Calculated properties

Calculations on α-GaPO$_4$ with DFT (r2SCAN) yield an electron polaron level depth (E$_{CBM}$ − ε$_{pol}$) of 2.75 eV and an electron self-trapping energy of 0.41 eV.

With DFT (r2SCAN), we obtain for ZnMoO4 (space group P2/c) an electron polaron level depth (E$_{CBM}$ − ε$_{pol}$) of 0.58 eV, an electron self-trapping energy of 0.04 eV and an electron self-trapping energy at a metal or metalloid site of 0.04 eV.

With DFT (r2SCAN), we obtain for β-MgMoO4 (space group C2/m) an electron polaron level depth (E$_{CBM}$ − ε$_{pol}$) of 2.04 eV, an electron self-trapping energy of 0.89 eV and an electron self-trapping energy at a metal or metalloid site of 0.89 eV.

With DFT (r2SCAN), we obtain for K$_2$Te$_2$O$_5$ (space group #15) an electron polaron level depth (E$_{CBM}$ − ε$_{pol}$) of 1.61 eV, an electron self-trapping energy of 0.68 eV and a Te-centered electron polaron level depth of 1.61 eV.